Q: What does DFT (LDA) give for BiSbSTe2 [R3m] (remark: doubtful: the gap is so narrow that the bands may be inverted)?
A: The electron effective mass is 0.17 m0.

Q: What does DFT-PBEsol give for Cd$_{2}$MgC$_{3}$N$_{6}$ [No. 12] (remark: doubtful)?
A: The electron effective mass is 0.70 m0.